Simulation summary

Co1 Ru1 Si6 Ti1 in I4mm by PBEsol => enthalpy of formation -0.41 eV/atom
Al1 Bi1 O4 in P3₁21 by PBE (remark: doubtful: it includes the strain energy of another functional's geometry) => enthalpy of formation -1.41 eV/atom
C3 Ta1 Ti2 in Immm by SCAN (remark: doubtful: it includes the strain energy of another functional's geometry) => enthalpy of formation -0.96 eV/atom
P1 S2 Sb1 Ta2 in Cm by PBEsol (remark: doubtful: it includes the strain energy of another functional's geometry) => enthalpy of formation -0.66 eV/atom
ZrC in R-3m by AM05 => enthalpy of formation 0.23 eV/atom; vs experiment: ZrC (Fm-3m): formation enthalpy -196.65 kJ/mol (298 K)
Ba2 Cl4 I2 Ni1 in I4/mmm by PBEsol => enthalpy of formation -1.68 eV/atom
Ni3In5Al in P3m1 by PBE (remark: doubtful: it includes the strain energy of another functional's geometry) => enthalpy of formation -0.07 eV/atom
Ba3 Hf2 O9 Zr1 in P3̄m1 by MACE-MPA-0 (machine-learned potential) => enthalpy of formation -3.48 eV/atom
Cl6 Cs1 Ge2 Rb1 in P4/mmm by PBE (remark: doubtful: it includes the strain energy of another functional's geometry) => enthalpy of formation -1.34 eV/atom
AgCuPtSn in F-43m by PBE => enthalpy of formation -0.11 eV/atom
Au3 Cs1 S2 in P3̄m1 by PET-OMAD-S (machine-learned potential) => enthalpy of formation -0.45 eV/atom
Ba1 Se6 Sr1 Ti2 in P4/mmm by PBEsol (remark: doubtful: it includes the strain energy of another functional's geometry) => enthalpy of formation -1.37 eV/atom